chalcopyrite NaPN2 by r2SCAN -> incompressibility 143 GPa
La2GaSi (P21/m) by r2SCAN (remark: the magnetic order is undecided) -> maximum on-site magnetic moment 0.07 Bohr magnetons, magnetisation μ_0M 0.00 T, unsigned degree of spin polarisation at E_F 5 %, min(E_non-FM) − E_FM -1 meV per magnetic atom
Co1 Mn1 Si4 (P4/mmm) by r2SCAN -> maximum on-site magnetic moment 0.45 Bohr magnetons, magnetisation μ_0M 0.00 T, unsigned degree of spin polarisation at E_F 0.00 %, min(E_non-FM) − E_FM -5 meV per magnetic atom
CdI2-type CoBr2 by a test of r2SCAN+rVV10's magnetic order (no splitting calculated) -> average altermagnetic splitting ⟨ΔE⟩ from HSE06 0.000 eV
AgMgZnInTe4 (I-4) by r2SCAN+rVV10 -> incompressibility 45 GPa
F1 Mo1 S4 V1 (R3m) by r2SCAN+rVV10 -> atomic volume 17.5 Å³ per atom
Co1 Fe1 Li4 S4 (Cm) by r2SCAN -> magnetization M 0.00 μ_B/atom
Ba1 O4 Zn3 (Pmc21) by r2SCAN -> atomic volume 14.2 Å³ per atom
Mg4 Mn3 Ni1 O8 (C222), (021) slab by r2SCAN -> surface energy 1.28 J/m²
ZrNbWN5 (P4/mmm) by r2SCAN -> atomic volume 13.8 Å³ per atom
As2 Ca1 Fe2 (I4/mmm) by r2SCAN -> maximum on-site magnetic moment 2.80 Bohr magnetons, magnetisation μ_0M 0.00 T, unsigned degree of spin polarisation at E_F 0.00 %, min(E_non-FM) − E_FM -141 meV per magnetic atom [measured: ordered moment = 0.8 μB (for Fe)]
Mn1 O6 Sr1 W1 (P-1) by r2SCAN+U -> theoretical E_g^dir 1.23 eV
Ti2GaSi (P4/mbm) by r2SCAN -> ΔH_f -0.67 eV/atom
Cl1 F3 Tc1 (P42/mnm) by r2SCAN+rVV10 -> atomic volume 17.7 Å³ per atom
Fe2 Sc3 (P4132) by r2SCAN -> theoretical VBM–CBM gap 0.00 eV
B3 Ca1 Te1 (I4/mmm) by r2SCAN+rVV10 -> magnetization M 0.00 μ_B/atom
Cu7 O3 (C2/c) by r2SCAN -> theoretical VBM–CBM gap 0.00 eV
CrWO4 (C2/m) by r2SCANh -> theoretical E_g^dir 1.85 eV, volumetric mass density 8.00 g/cm³
Ba1 Be5 P4 (I-4m2) by HSE06 -> theoretical E_g^dir 0.50 eV
O1 Sc1 Zn1 (R-3) by r2SCAN -> volumetric mass density 5.02 g/cm³, energy relative to competing phases 75 meV/atom, cohesion energy 5.01 eV/atom, N(E_F) 0.24 per eV per atom
Zn3MnVN4 (C2) by r2SCAN -> atomic volume 11.9 Å³ per atom
Tb3V (P4/mmm) by r2SCAN -> ΔH_f 0.21 eV/atom
PrCuO3 (Imma) by r2SCAN+U -> volumetric mass density 7.38 g/cm³, energy relative to competing phases 25 meV/atom
Cr1 N5 P2 (P1) by r2SCAN+rVV10 -> theoretical VBM–CBM gap 1.62 eV